Simulation summary

zirconium titanium silicide ZrTiSi2 [#31], (100)-oriented surface, 5.6 Å thin film by DFT (LDA) (remark: doubtful: it includes the strain energy of another functional's geometry) → surface energy 2.2 J/m²
CrRuCuIn intermetallic [#99], (110)-oriented surface, 6.8 Å thin film by DFT-PBEsol (remark: not the ground state; doubtful) → surface energy 1.5 J/m²
strontium zirconium titanium oxide Sr2ZrTiO6 [#87], (100)-oriented surface, 8.4 Å thin film by SevenNet-l3i5 (machine-learned potential) → surface energy 1.0 J/m²
In2AlAsSb2 [#156], (11-20)-oriented surface, 9.0 Å thin film by PET-OMAD-S (machine-learned potential) → surface energy 0.4 J/m²
scandium indium nitride Sc3In2N5 [#12], (100)-oriented surface, 4.6 Å thin film by DFT (LDA) (remark: doubtful: it includes the strain energy of another functional's geometry) → surface energy 2.5 J/m²
scandium indium nitride ScInN2 [#156], (11-20)-oriented surface, 3.5 Å thin film by optB88-vdW (remark: doubtful: it includes the strain energy of another functional's geometry) → surface energy 1.6 J/m²
Co2PdNi [R-3m], (11-20) surface, 6.4 Å film by MACE-MPA-0 (machine-learned potential) → surface energy 2.0 J/m²
molybdenum nitride MoN [#194], (10-10)-oriented surface, 7.4 Å thin film by PET-OMAD-S (machine-learned potential) → surface energy 1.9 J/m²
HgTe [F-43m], (110) surface, 6.9 Å film by MACE-MPA-0 (machine-learned potential) → surface energy 0.1 J/m²
indium gallium aluminum antimonide In2GaAlSb4 [#8], (010)-oriented surface, 4.5 Å thin film by PET-OMAD-S+D3(BJ) (machine-learned potential) → surface energy 0.7 J/m²
IrNiGeSi [Pmc21], (010) surface, 11.8 Å film by DFT-PBEsol → surface energy 2.7 J/m²
CaF2-type NiSi2, (111)-oriented surface, 6.2 Å thin film by DFT (LDA) (remark: doubtful: it includes the strain energy of another functional's geometry) → surface energy 1.3 J/m²